| crystal | symmetry | functional | shear modulus of elasticity [GPa] | tensile modulus [GPa] | expt. |
|---|---|---|---|---|---|
| hexagonal zinc(II) oxide (ZnO) | P6_3/mmc | r2SCAN meta-GGA | 41 | 115 | ZnO (P63mc): Young's modulus 116 GPa (ceramic, 298 K, 1.8% porosity); ZnO (hexagonal, P63mc): shear modulus 45 GPa (polycrystal, 293 K) |
| monoclinic Cu4Li22O13 | C2/m | r2SCAN meta-GGA | 61 | 148 | - |
| L12 trinickel silicide | - | r2SCAN meta-GGA | 117 | 303 | Young's modulus 139.3 GPa |
| tetragonal BeSrO2 | I-42d | r2SCAN meta-GGA | 58 | 151 | - |
| rhombohedral Mo2Ta4C5 | R-3m | r2SCAN meta-GGA | 157.7 | 405 | - |
| trigonal Ga3CrHf4N | P-31m | r2SCAN meta-GGA | 108 | 259 | - |
| tetragonal titania (TiO2) | I-42d | r2SCAN meta-GGA | 24 | 67 | TiO2 (phase not stated): shear modulus 111 GPa, Young's modulus 283 GPa (298 K, isotropic average from single-crystal elastic constants) |
| Mo2Fe3Si | P63/mmc | r2SCAN meta-GGA | 123 | 311 | - |
| tetragonal CuPa2C2 | I4/mmm | r2SCAN meta-GGA | 77 | 199 | - |
| tetragonal Ni2La3B2N3 | I4/mmm | r2SCAN meta-GGA | 72 | 187 | - |
| tetragonal PdNiSi | P4/nmm | r2SCAN meta-GGA | 54 | 146 | - |
| tetragonal Ag2SrF4 | I4/mmm | r2SCAN meta-GGA | 12 | 35 | - |